Calculated properties

PBEsol on HSE06 geometries predicts that Al on Ti's site next to a vacancy of O in rutile TiO2 (P42/mnm) (charge 0, spin 1/2, about C1 symmetry, nucleus: O with 3 Ti at 1.87 to 2.01 Å, 2.01 Å from the atom with the most spin) has an a_iso(¹⁷O) of 4.45 MHz, an anisotropic part b of the ¹⁷O hyperfine interaction (A∥ = a_iso + 2b) of -2.63 MHz, a ¹⁷O quadrupolar coupling constant CQ of 0.82 MHz and an atomic spin population (Voronoi partitioning) of 0.018 electrons.